Q: What does CCSD(T) (Psi4, jul-cc-pV(D+d)Z) give for the reaction of HF and H2O with F(H3SiO)2Si-OH?
A: The barrier is -0.165 eV.

Task: estimate the CCSD(T) (Psi4, jul-cc-pV(D+d)Z) result for the F3Si-OSiF3 + HF + H2O reaction.
Answer: barrier -0.173 eV

Task: estimate the MP2 (Psi4, basis: cc-pwCVTZ, core: correlated) result for SiO release from H3Si-OSiF.
Answer: barrier 1.799 eV

Task: estimate the ωB97M-V (PySCF) result for C2H4 leaving F3Si-CH2CH2F.
Answer: barrier 1.141 eV

Q: What does OrbMol (a learned potential, on PBE0 structures) give for CF2 leaving (H3C)3Si-CF3?
A: The barrier is 1.665 eV and the reaction energy is 0.761 eV.